r2SCAN+rVV10 predicts that the reaction C2H2(g) → C2H2* (addition to dangling bonds; one C atom bonds to each site) at the two atoms of one dimer (bare Si and bare Si) on otherwise chlorine-covered, 2×1-reconstructed (001) surface of silicon (A_cell = 2.36 nm²) (remark: not checked against measurements) has an E_ads before reaction (negative = bound) of -0.82 eV and a reaction energy ΔEr with respect to the isolated reactants of -3.30 eV. HSE06-D3(BJ)//r2SCAN+rVV10 gives the etch step (*Ge)2(*GeH)GeH + HCl(g) → (*Ge)2GeHCl + *GeH2 (HCl breaking the Ge-Ge dimer bond) on Ge(100)(2×1) with two H atoms per dimer (one on each Ge) (A_cell = 1.28 nm²) (remark: not checked against measurements) an E_ads of the reactant (negative if bound) of -0.25 eV. HSE06-D3(BJ)//r2SCAN+rVV10 with a ωB97M-V cluster correction gives the reaction N-H* + SiH(NMe2)3 → N-SiH(NMe2)2* + HNMe2 (first ligand exchange) on low-cristobalite SiO₂(101) carrying 4.9 NH₂ per 100 Å² (A_cell = 1.63 nm²) (remark: not checked against measurements; the surface is metastable, as it has a lower form) an E_ads before reaction (negative = bound) of -0.89 eV, a net energy change from isolated reactants to isolated products of -0.44 eV, a net energy change for adsorption plus surface reaction, starting from separated reactants and excluding product desorption of -0.93 eV and a ΔE for desorption of the volatile product of 0.49 eV. r2SCAN+rVV10 gives the reaction CH4(g) → CH3* + H* (dissociative adsorption; CH3 goes to the In adatom and H to the N rest atom) at an adatom and the nearest rest atom (bare In and bare N) on bare InN(000-1)-2×2 surface with In adatoms (in-plane supercell area 1.30 nm²) (remark: not checked against measurements) a reactant adsorption energy (negative if bound) of -0.20 eV and an energy of reaction, from isolated reactants to product of -2.28 eV. rev-vdW-DF2//r2SCAN+rVV10 predicts that the etch step (*N)2SiF2 + SF4(g) → (*N)SiF3 + *N(SF3) (SF4 breaking the Si-N back bond; once the site has reacted with 1 HF; the site also has a dative bond to *NH2) on β-Si₃N₄(0001) surface with 6.0 NH₂ groups and 6.0 NH groups per nm² (A_cell = 1.50 nm²) (remark: not checked against measurements) has an E_ads of the reactant (negative if bound) of -0.70 eV and a ΔE_rxn from isolated reactants to product of 0.39 eV.